{"compound": "aluminum nitride (AlN)", "space_group": "#186", "system": "wurtzite structure, in uniaxial strain normal to (11-20), lateral lattice held", "method": "r²SCAN", "bond distance r_Al–N (bond with the largest elongation, ε_tensile = 0%) [Å]": 1.887, "bond distance r_Al–N (bond with the largest elongation, ε_tensile = 1.2%) [Å]": 1.897, "bond distance r_Al–N (bond with the largest elongation, ε_tensile = 3%) [Å]": 1.913, "bond distance r_Al–N (bond with the largest elongation, ε_tensile = 6%) [Å]": 1.942, "bond distance r_Al–N (bond with the largest elongation, ε_tensile = 9%) [Å]": 1.973, "bond distance r_Al–N (bond with the largest elongation, ε_tensile = 12%) [Å]": 2.008}